Simulation summary

PET-MAD, by classical dynamics gives ThCoB4 [P4/mmm] (element: Co, temperature: 1600, vacancies: 2) (remark: an upper limit) a log10 of Co's tracer diffusion coefficient (or its upper limit) at 1600 K with 2% of its sites empty, in dynamics under a universal potential of -7.57 cm²/s.